r2SCAN+rVV10 gives SrY₂Si₃O₁₀ (P1̄, No. 2) a formation energy of -3.49 eV/atom.
PBEsol, with HSE06's band energies gives 2H-SnS2 (P-3m1) a μ(m*_DOS/m0)^(3/2) for holes of 110 cm²/(V s) and a basal-plane hole mobility (tetragonal, trigonal or hexagonal crystal) of 5 cm²/(V s).
DFT-r2SCAN predicts that the (013) facet of BaPt₂SnBi (P2₁/m, No. 11) has an electron work function of 3.62 eV.
r2SCAN+rVV10 predicts that the (121) facet of SrZnSe₂ (Pmn2₁, No. 31) has a surface energy per unit area of 0.62 J/m2.
DFT-r2SCAN gives In₂Ga₄O₉ (P3̄c1, No. 165) a maximum directional lattice thermal conductivity at 300 K from the Boltzmann transport equation with r2SCAN of 8.68 W/(m K).
DFT-r2SCAN predicts that Ca₂ScMn₆Si₆ (I4/mmm, No. 139) has a density ρ of 4.10 g/cm^3, an energy relative to competing phases of 30 meV atom⁻¹, a cohesive energy (E_coh) of 4.20 eV/atom and a N(EF) of 0.54 per eV per atom.
r2SCAN+rVV10 predicts that BaRh (Cmcm, No. 63) has a bulk modulus K of 42 GPa.
DFT-r2SCAN predicts that Cu₂GaBS₄ (I4̄2m, No. 121) has a density ρ of 4.30 g/cm^3, an energy relative to competing phases of 40 meV atom⁻¹ and a cohesive energy (E_coh) of 4.12 eV/atom.
rev-vdW-DF2 gives ordered TlSe₀.₅S₀.₅ (Fmmm, No. 69) an atomic volume of 27.6 Å^3/atom.
Boltzmann equation in r2SCAN+rVV10 gives ordered InSb₀.₅As₀.₅ (I4̄2d, No. 122) (remark: without scattering by electrons) a ratio of largest to smallest principal lattice thermal conductivity at 300 K from the phonon Boltzmann equation at the r²SCAN level of 1.05, a r2SCAN BTE phonon thermal conductivity κph in the direction of poorest heat conduction at 300 K of 12.14 W/(m K) and an orientation-averaged phonon thermal conductivity at 300 K from r²SCAN Boltzmann transport calculations of 12.55 W/(m K).
DFT-HSE06 gives NdBiO₂Cl₂ (P4mm, No. 99) (remark: 4f levels left out) a calculated minimum direct energy gap of 3.90 eV.
DFT-r2SCAN predicts that Hf8ON2 (C2/m) has a ratio of the two largest principal plasma energies (smaller/larger) of 0.95, a solar-weighted absorptance of a planar surface of 48 %, a light transmittance τv of a layer of thickness 10 nm under daylight illumination of 29 %, a plasmonic quality factor −ε1/ε2 at 633 nm of 0.00, a reflectance at 633 nm of 47 % and a polarization contrast in reflectance at 633 nm of 8 points.
G0W0 with spin-orbit coupling gives Mg₃Nb₂O₈ (I4₁/a, No. 88) a calculated E_gap of 5.91 eV.
r2SCAN+rVV10 gives Sb₄(P₂Se₆)₃ (P2₁/c, No. 14) a shear modulus μ of 13 GPa and a Young's modulus of 33 GPa.
DFT-HSE06 predicts that wurtzite-derived orthorhombic zinc tin nitride (Pna2₁, No. 33) has a lattice thermal conductivity along the most conductive direction at 300 K from the Boltzmann transport equation with HSE06 of 47.66 W/(m K).
DFT-r2SCAN gives the (100) surface of anatase TiO2 (I41/amd) a surface energy per unit area of 0.77 J/m2. Experiment gives TiO2 (anatase, I41/amd) a mean surface energy of 0.74 J/m² (anhydrous surface).